{"formula": "4H-SiC", "sg": "P63mc", "case": "Sn on Si's site, 4H polytype, hexagonal (h) Si site, neutral, 1e20 defects/cm³", "xc": "PBEsol (partly with r²SCAN force constants) + T-matrix and Boltzmann transport", "remark": "the same calculation in r2SCAN missed its lab check; from a small supercell, whose images affect the defect strongly", "mean phonon-defect scattering rate τ⁻¹ at a frequency of 2 THz [ns⁻¹]": 1.4, "mean phonon-defect scattering rate τ⁻¹ at a frequency of 3 THz [ns⁻¹]": 15, "mean phonon-defect scattering rate τ⁻¹ at a frequency of 4 THz [ns⁻¹]": 230, "mean phonon-defect scattering rate τ⁻¹ at a frequency of 6 THz [ns⁻¹]": 130, "mean phonon-defect scattering rate τ⁻¹ at a frequency of 8 THz [ns⁻¹]": 69, "mean phonon-defect scattering rate τ⁻¹ at a frequency of 12 THz [ns⁻¹]": 63}
{"formula": "cubic carbon (C)", "sg": "Fd3̄m", "case": "Cl_{C}, charge +1, no free-carrier scattering, 1e20 defects/cm³", "xc": "r²SCAN + T-matrix and Boltzmann transport", "remark": "this method missed its lab check on dopants that give free carriers", "mean phonon-defect scattering rate τ⁻¹ at a frequency of 4 THz [ns⁻¹]": 1.7, "mean phonon-defect scattering rate τ⁻¹ at a frequency of 6 THz [ns⁻¹]": 12, "mean phonon-defect scattering rate τ⁻¹ at a frequency of 8 THz [ns⁻¹]": 64, "mean phonon-defect scattering rate τ⁻¹ at a frequency of 12 THz [ns⁻¹]": 410, "mean phonon-defect scattering rate τ⁻¹ at a frequency of 16 THz [ns⁻¹]": 240, "mean phonon-defect scattering rate τ⁻¹ at a frequency of 24 THz [ns⁻¹]": 160}
{"formula": "baddeleyite-type hafnia", "case": "Y_{Hf}, charge -1, no free-carrier scattering, 1e20 defects/cm³", "xc": "r²SCAN + T-matrix and Boltzmann transport", "remark": "this method missed its lab check on dopants that give free carriers; the defect's scattering is probably a little low; the host's anharmonic force constants fit less well than usual", "mean phonon-defect scattering rate τ⁻¹ at a frequency of 1.5 THz [ns⁻¹]": 0.75, "mean phonon-defect scattering rate τ⁻¹ at a frequency of 2 THz [ns⁻¹]": 2.1, "mean phonon-defect scattering rate τ⁻¹ at a frequency of 3 THz [ns⁻¹]": 12, "mean phonon-defect scattering rate τ⁻¹ at a frequency of 4 THz [ns⁻¹]": 44, "mean phonon-defect scattering rate τ⁻¹ at a frequency of 6 THz [ns⁻¹]": 51, "mean phonon-defect scattering rate τ⁻¹ at a frequency of 8 THz [ns⁻¹]": 86}
{"formula": "rhombohedral indium gallium zinc oxide (ZnInGaO₄)", "sg": "R3m", "case": "Sn_{Ga}, ordered model, charge +1, no free-carrier scattering, 1e20 defects/cm³", "xc": "HSE06 (partly with r²SCAN force constants) + T-matrix and Boltzmann transport", "remark": "the same calculation in r2SCAN missed its lab check on dopants that give free carriers; the defect's scattering is probably a little low; the real, disordered material conducts heat much less well", "mean phonon-defect scattering rate τ⁻¹ at a frequency of 0.5 THz [ns⁻¹]": 0.0052, "mean phonon-defect scattering rate τ⁻¹ at a frequency of 1 THz [ns⁻¹]": 0.089, "mean phonon-defect scattering rate τ⁻¹ at a frequency of 1.5 THz [ns⁻¹]": 0.53, "mean phonon-defect scattering rate τ⁻¹ at a frequency of 2 THz [ns⁻¹]": 2.0, "mean phonon-defect scattering rate τ⁻¹ at a frequency of 3 THz [ns⁻¹]": 23, "mean phonon-defect scattering rate τ⁻¹ at a frequency of 4 THz [ns⁻¹]": 27}
{"formula": "bixbyite indium(III) oxide", "case": "Ge_{In}, S6-symmetric In site, charge +1, no free-carrier scattering, 1e20 defects/cm³", "xc": "r²SCAN + T-matrix and Boltzmann transport", "remark": "this method missed its lab check on dopants that give free carriers; the defect's scattering is probably a little low", "mean phonon-defect scattering rate τ⁻¹ at a frequency of 0.5 THz [ns⁻¹]": 0.0079, "mean phonon-defect scattering rate τ⁻¹ at a frequency of 1 THz [ns⁻¹]": 0.12, "mean phonon-defect scattering rate τ⁻¹ at a frequency of 1.5 THz [ns⁻¹]": 0.63, "mean phonon-defect scattering rate τ⁻¹ at a frequency of 2 THz [ns⁻¹]": 2.2, "mean phonon-defect scattering rate τ⁻¹ at a frequency of 3 THz [ns⁻¹]": 19, "mean phonon-defect scattering rate τ⁻¹ at a frequency of 4 THz [ns⁻¹]": 38}
{"formula": "beta-gallium(III) oxide", "case": "O vacancy, fourfold O site, charge +2, no free-carrier scattering, 1e20 defects/cm³", "xc": "PBEsol (partly with r²SCAN force constants) + T-matrix and Boltzmann transport", "remark": "the same calculation in r2SCAN missed its lab check on dopants that give free carriers; the defect's scattering is probably a little low; the longest shear waves are probably too slow; a lower structure may have been missed; this charge state may not be the stable one", "mean phonon-defect scattering rate τ⁻¹ at a frequency of 1 THz [ns⁻¹]": 0.73}
{"formula": "aluminum nitride (AlN)", "case": "Znᵢ, charge +2, no free-carrier scattering, 1e20 defects/cm³", "xc": "PBEsol (partly with r²SCAN force constants) + T-matrix and Boltzmann transport", "remark": "the same calculation in r2SCAN missed its lab check on dopants that give free carriers; the defect's scattering is probably a little low", "mean phonon-defect scattering rate τ⁻¹ at a frequency of 2 THz [ns⁻¹]": 3.3, "mean phonon-defect scattering rate τ⁻¹ at a frequency of 3 THz [ns⁻¹]": 170, "mean phonon-defect scattering rate τ⁻¹ at a frequency of 4 THz [ns⁻¹]": 130, "mean phonon-defect scattering rate τ⁻¹ at a frequency of 6 THz [ns⁻¹]": 95, "mean phonon-defect scattering rate τ⁻¹ at a frequency of 8 THz [ns⁻¹]": 150, "mean phonon-defect scattering rate τ⁻¹ at a frequency of 12 THz [ns⁻¹]": 170}
{"formula": "zinc-blende AlAs", "sg": "F-43m", "case": "Sb on Al's site, charge +2, no free-carrier scattering, 1e20 defects/cm³", "xc": "HSE06 (partly with r²SCAN force constants) + T-matrix and Boltzmann transport", "remark": "the same calculation in r2SCAN missed its lab check on dopants that give free carriers; the defect's scattering is probably a little low; from a small supercell, whose images affect the defect strongly", "mean phonon-defect scattering rate τ⁻¹ at a frequency of 0.5 THz [ns⁻¹]": 0.030, "mean phonon-defect scattering rate τ⁻¹ at a frequency of 1 THz [ns⁻¹]": 0.68, "mean phonon-defect scattering rate τ⁻¹ at a frequency of 1.5 THz [ns⁻¹]": 6.0, "mean phonon-defect scattering rate τ⁻¹ at a frequency of 2 THz [ns⁻¹]": 47, "mean phonon-defect scattering rate τ⁻¹ at a frequency of 3 THz [ns⁻¹]": 75, "mean phonon-defect scattering rate τ⁻¹ at a frequency of 4 THz [ns⁻¹]": 43}
{"formula": "cubic boron nitride", "case": "Sn_{B}, charge +1, no free-carrier scattering, 1e20 defects/cm³", "xc": "HSE06 (partly with r²SCAN force constants) + T-matrix and Boltzmann transport", "remark": "the same calculation in r2SCAN missed its lab check on dopants that give free carriers; the defect's scattering is probably a little low; from a small supercell, whose images affect the defect strongly", "mean phonon-defect scattering rate τ⁻¹ at a frequency of 3 THz [ns⁻¹]": 3.6, "mean phonon-defect scattering rate τ⁻¹ at a frequency of 4 THz [ns⁻¹]": 27, "mean phonon-defect scattering rate τ⁻¹ at a frequency of 6 THz [ns⁻¹]": 780, "mean phonon-defect scattering rate τ⁻¹ at a frequency of 8 THz [ns⁻¹]": 99, "mean phonon-defect scattering rate τ⁻¹ at a frequency of 12 THz [ns⁻¹]": 72, "mean phonon-defect scattering rate τ⁻¹ at a frequency of 16 THz [ns⁻¹]": 100}
{"formula": "gallium(III) phosphide (GaP)", "case": "Sn_{Ga}, charge +1, no free-carrier scattering, 1e20 defects/cm³", "xc": "HSE06 (partly with r²SCAN force constants) + T-matrix and Boltzmann transport", "remark": "the same calculation in r2SCAN missed its lab check on dopants that give free carriers; the defect's scattering is probably a little low", "mean phonon-defect scattering rate τ⁻¹ at a frequency of 0.5 THz [ns⁻¹]": 0.0049, "mean phonon-defect scattering rate τ⁻¹ at a frequency of 1 THz [ns⁻¹]": 0.097, "mean phonon-defect scattering rate τ⁻¹ at a frequency of 1.5 THz [ns⁻¹]": 0.74, "mean phonon-defect scattering rate τ⁻¹ at a frequency of 2 THz [ns⁻¹]": 5.2, "mean phonon-defect scattering rate τ⁻¹ at a frequency of 3 THz [ns⁻¹]": 40}
{"formula": "β-silicon nitride", "case": "In_{Si}, charge -1, no free-carrier scattering, 1e20 defects/cm³", "xc": "r²SCAN + T-matrix and Boltzmann transport", "remark": "this method missed its lab check on dopants that give free carriers; the defect's scattering is probably a little low; this method makes the pure crystal's conductivity far too high", "mean phonon-defect scattering rate τ⁻¹ at a frequency of 2 THz [ns⁻¹]": 5.2, "mean phonon-defect scattering rate τ⁻¹ at a frequency of 3 THz [ns⁻¹]": 190, "mean phonon-defect scattering rate τ⁻¹ at a frequency of 4 THz [ns⁻¹]": 490, "mean phonon-defect scattering rate τ⁻¹ at a frequency of 6 THz [ns⁻¹]": 130, "mean phonon-defect scattering rate τ⁻¹ at a frequency of 8 THz [ns⁻¹]": 170, "mean phonon-defect scattering rate τ⁻¹ at a frequency of 12 THz [ns⁻¹]": 140}
{"formula": "alpha-aluminum oxide", "sg": "R3̄c", "case": "Ga_{Al}, charge -2, Ga relaxed off the site, no free-carrier scattering, 1e20 defects/cm³", "xc": "HSE06 (partly with r²SCAN force constants) + T-matrix and Boltzmann transport", "remark": "the same calculation in r2SCAN missed its lab check on dopants that give free carriers; the defect's scattering is probably a little low", "mean phonon-defect scattering rate τ⁻¹ at a frequency of 2 THz [ns⁻¹]": 2.0, "mean phonon-defect scattering rate τ⁻¹ at a frequency of 3 THz [ns⁻¹]": 90, "mean phonon-defect scattering rate τ⁻¹ at a frequency of 4 THz [ns⁻¹]": 120, "mean phonon-defect scattering rate τ⁻¹ at a frequency of 6 THz [ns⁻¹]": 180, "mean phonon-defect scattering rate τ⁻¹ at a frequency of 8 THz [ns⁻¹]": 210, "mean phonon-defect scattering rate τ⁻¹ at a frequency of 12 THz [ns⁻¹]": 250}
{"formula": "zinc(II) oxide (ZnO)", "case": "Ca_{Zn}, neutral, 1e20 defects/cm³", "xc": "PBEsol (partly with r²SCAN force constants) + T-matrix and Boltzmann transport", "remark": "the same calculation in r2SCAN missed its lab check; the longest shear waves are probably too slow", "mean phonon-defect scattering rate τ⁻¹ at a frequency of 0.5 THz [ns⁻¹]": 0.063, "mean phonon-defect scattering rate τ⁻¹ at a frequency of 1 THz [ns⁻¹]": 0.75}
{"formula": "zincblende GeSi", "sg": "F4̄3m", "case": "Cr_{Si}, ordered model, neutral, 2 unpaired electrons, 1e20 defects/cm³", "xc": "r²SCAN + T-matrix and Boltzmann transport", "remark": "this method missed its lab check; leaves out scattering by the defect's spin or reorientation; the real, disordered material conducts heat much less well", "mean phonon-defect scattering rate τ⁻¹ at a frequency of 0.5 THz [ns⁻¹]": 0.025, "mean phonon-defect scattering rate τ⁻¹ at a frequency of 1 THz [ns⁻¹]": 0.44, "mean phonon-defect scattering rate τ⁻¹ at a frequency of 1.5 THz [ns⁻¹]": 3.0, "mean phonon-defect scattering rate τ⁻¹ at a frequency of 2 THz [ns⁻¹]": 27, "mean phonon-defect scattering rate τ⁻¹ at a frequency of 3 THz [ns⁻¹]": 99, "mean phonon-defect scattering rate τ⁻¹ at a frequency of 4 THz [ns⁻¹]": 71}
{"formula": "gallium(III) arsenide (GaAs)", "case": "Re_{Ga}, neutral, 1e20 defects/cm³", "xc": "PBEsol (partly with r²SCAN force constants) + T-matrix and Boltzmann transport", "remark": "the same calculation in r2SCAN missed its lab check; from a small supercell, whose images affect the defect strongly", "mean phonon-defect scattering rate τ⁻¹ at a frequency of 0.5 THz [ns⁻¹]": 0.042, "mean phonon-defect scattering rate τ⁻¹ at a frequency of 1 THz [ns⁻¹]": 0.88, "mean phonon-defect scattering rate τ⁻¹ at a frequency of 1.5 THz [ns⁻¹]": 13, "mean phonon-defect scattering rate τ⁻¹ at a frequency of 2 THz [ns⁻¹]": 38, "mean phonon-defect scattering rate τ⁻¹ at a frequency of 3 THz [ns⁻¹]": 31, "mean phonon-defect scattering rate τ⁻¹ at a frequency of 4 THz [ns⁻¹]": 21}
{"formula": "zinc-blende InP", "sg": "F-43m", "case": "interstitial B, charge +1, no free-carrier scattering, 1e20 defects/cm³", "xc": "PBEsol (partly with r²SCAN force constants) + T-matrix and Boltzmann transport", "remark": "the same calculation in r2SCAN missed its lab check on dopants that give free carriers; the defect's scattering is probably a little low", "mean phonon-defect scattering rate τ⁻¹ at a frequency of 0.5 THz [ns⁻¹]": 0.070, "mean phonon-defect scattering rate τ⁻¹ at a frequency of 1 THz [ns⁻¹]": 4.0, "mean phonon-defect scattering rate τ⁻¹ at a frequency of 1.5 THz [ns⁻¹]": 64, "mean phonon-defect scattering rate τ⁻¹ at a frequency of 2 THz [ns⁻¹]": 49, "mean phonon-defect scattering rate τ⁻¹ at a frequency of 3 THz [ns⁻¹]": 69}
{"formula": "silicon (Si)", "case": "Cᵢ, charge +1, 1 unpaired electron, no free-carrier scattering, 1e20 defects/cm³", "xc": "r²SCAN + T-matrix and Boltzmann transport", "remark": "this method missed its lab check on dopants that give free carriers; leaves out scattering by the defect's spin or reorientation", "mean phonon-defect scattering rate τ⁻¹ at a frequency of 1 THz [ns⁻¹]": 0.38, "mean phonon-defect scattering rate τ⁻¹ at a frequency of 1.5 THz [ns⁻¹]": 2.7, "mean phonon-defect scattering rate τ⁻¹ at a frequency of 2 THz [ns⁻¹]": 16, "mean phonon-defect scattering rate τ⁻¹ at a frequency of 3 THz [ns⁻¹]": 120, "mean phonon-defect scattering rate τ⁻¹ at a frequency of 4 THz [ns⁻¹]": 110, "mean phonon-defect scattering rate τ⁻¹ at a frequency of 6 THz [ns⁻¹]": 90}
{"formula": "cubic BAs", "sg": "F-43m", "case": "Ge on B's site, charge +1, no free-carrier scattering, 1e20 defects/cm³", "xc": "PBEsol (partly with r²SCAN force constants) + T-matrix and Boltzmann transport", "remark": "the same calculation in r2SCAN missed its lab check on dopants that give free carriers; from a small supercell, whose images affect the defect strongly", "mean phonon-defect scattering rate τ⁻¹ at a frequency of 1.5 THz [ns⁻¹]": 0.28, "mean phonon-defect scattering rate τ⁻¹ at a frequency of 2 THz [ns⁻¹]": 1.2, "mean phonon-defect scattering rate τ⁻¹ at a frequency of 3 THz [ns⁻¹]": 29, "mean phonon-defect scattering rate τ⁻¹ at a frequency of 4 THz [ns⁻¹]": 97, "mean phonon-defect scattering rate τ⁻¹ at a frequency of 6 THz [ns⁻¹]": 41, "mean phonon-defect scattering rate τ⁻¹ at a frequency of 8 THz [ns⁻¹]": 17}